According to LC-ωPBE, a Ge dangling bond (backed by two Si and one Ge) near the interface of SiO2 on relaxed Si0.75Ge0.25(001) (0.9 Å into the Si0.75Ge0.25 from interface 1, total charge 0, reaction: Ge• + HF → Ge-F + H) (remark: one path at one site in one model; the released atom ends up bonded, not free; not checked against measurements) has a forward barrier of 1.64 eV.
According to r2SCAN+rVV10, a regular Si-Si bond near the interface of SiO2 on Si(001) (model 3) (1.6 Å into the Si from interface 1, total charge 0, reaction: Si-Si + NH3 → Si-NH2 + H-Si) (remark: one path at one site in one model; more than one step, with one saddle converged; not checked against measurements) has a forward barrier of 2.75 eV and a reverse barrier of 1.68 eV.
According to RPBE, a near-interface Ga dangling bond with three N back-bonds at SiO2 on both polar faces of GaN (0.7 Å into the GaN from interface 1, the Ga face, (0001), of GaN against SiO2, total charge 0, reaction: Ga-H → bare Ga + H on a nearby anion) (remark: one path at one site in one model; more than one step, with one saddle converged; not checked against measurements) has a forward barrier of 2.29 eV and a reverse barrier of 0.54 eV.
At the HISS level, a Si dangling bond (backed by two Si and one O) near the interface of Al2O3 on Si(001) (0.6 Å into the Si from interface 1, the upper (001) face of Si against Al2O3, total charge 0, reaction: among the atoms of Si-H + HCl, a step that breaks Si-H and O-H and forms Si-Cl, Al-O and H-H) (remark: one path at one site in one model; a more direct path may be much lower; not checked against measurements) shows a forward barrier of 1.37 eV.
At the r2SCAN+rVV10 level, a C dangling bond (backed by three Si) near the interface of SiO2 on the polar faces of 4H-SiC (model 3) (0.8 Å into the 4H-SiC from interface 2, the C face, (000-1), of 4H-SiC against SiO2, total charge 0, reaction: C• + H2 → C-H + H) (remark: one path at one site in one model; the same calculation in HSE06 missed its lab check) shows a forward barrier of 0.20 eV, a reverse barrier of 0.19 eV and a reaction energy (final less initial state) of 0.01 eV.
According to RPBE, a regular Si-Ge bond near the interface of SiO2 on Ge(001) (0.2 Å into the amorphous SiO2 from interface 2, total charge 0, reaction: Si-Ge + HF → Si-F + H-Ge) (remark: one path at one site in one model; an end point may not be fully relaxed; the path dips below its start; not checked against measurements) has a forward barrier of 1.34 eV and a reaction energy (final less initial state) of -0.14 eV.
According to HISS, a Ge dangling bond with three Ge back-bonds in the near-interface region of Ge(110) covered by GeO2 (0.9 Å into the Ge from interface 1, total charge 0, reaction: Ge• + H2 → Ge-H + H) (remark: one path at one site in one model; the released atom ends up bonded, not free; may include a change elsewhere in the stack; not checked against measurements) has a forward barrier of 1.17 eV, a reverse barrier of 1.09 eV and a reaction energy (final less initial state) of 0.07 eV.
According to r²SCAN, regular Si–O bond, near-interface, SiO2 on Al0.25Ga0.75N polar faces (1.6 Å into the amorphous SiO2 from interface 1, the metal face, (0001), of Al0.25Ga0.75N against SiO2, total charge 0, reaction: Si-O + HF → Si-F + H-O) (remark: one path at one site in one model; may include a change elsewhere in the stack; not checked against measurements) has a forward barrier of 1.61 eV, a reverse barrier of 2.76 eV and a reaction energy (final less initial state) of -1.14 eV.
According to HSE, a Ge dangling bond (backed by two Si and one Ge) near the interface of SiO2 on relaxed Si0.5Ge0.5(001) (1.4 Å into the Si0.5Ge0.5 from interface 1, total charge +1, reaction: Ge-H + H in a bond of the channel → bare Ge + H2) (remark: one path at one site in one model; this method missed its lab check) has a forward barrier of 0.78 eV, a reverse barrier of 0.86 eV and a reaction energy (final less initial state) of -0.08 eV.
According to HISS, an O vacancy near the amorphous SiO2/β-Ga2O3(-201) interface (0.4 Å into the amorphous SiO2 from interface 1, total charge 0, reaction: the O vacancy + H2 → 2 H on its cations) (remark: one path at one site in one model; not checked against measurements) has a forward barrier of 0.34 eV, a reverse barrier of 3.33 eV and a reaction energy (final less initial state) of -3.00 eV.
At the HISS level, Si DB with Si_2O backbonding near the HfSiO4/Si(001) interface (0.7 Å into the Si from interface 1, the upper (001) face of Si against HfSiO4, total charge +1, reaction: Si-H + H in a bond of the channel → bare Si + H2) (remark: one path at one site in one model; the reactants have a lower arrangement; the same calculation in HSE06 missed its lab check) shows a forward barrier of 1.13 eV and a reaction energy (final less initial state) of 0.37 eV.
According to HISS, a Si dangling bond (backed by one Ge, one O and one Si) near the interface of HfO2/SiO2 on Si0.75Ge0.25(001) strained to Si (0.6 Å into the Si0.75Ge0.25 from interface 1, the upper (001) face of Si0.75Ge0.25 against SiO2, total charge 0, reaction: Si-F → bare Si + F in a nearby bond) (remark: one path at one site in one model; more than one step, with one saddle converged; a lower spin state wasn't relaxed; not checked against measurements) has a forward barrier of 3.19 eV and a reverse barrier of 0.71 eV.
At the HSE level, a Ga dangling bond (backed by three As) near the interface of HfO2 on GaAs(110) (1.0 Å into the GaAs from interface 1, the upper (110) face of GaAs against HfO2, total charge +1, reaction: Ga-H + H on an anion → bare Ga + H2) (remark: one path at one site in one model; the reactants have a lower arrangement; not checked against measurements) shows a forward barrier of 0.55 eV and a reaction energy (final less initial state) of 0.20 eV.
At the HSE level, Ge DB with Ge_2O backbonding near the Al2O3/Ge(001) interface (0.3 Å into the Ge from interface 2, the lower (001) face of Ge against Al2O3, total charge 0, reaction: Ge-H → H in one of that atom's back bonds) (remark: one path at one site in one model; the bonds that change differ from those named; not checked against measurements) shows a forward barrier of 1.08 eV.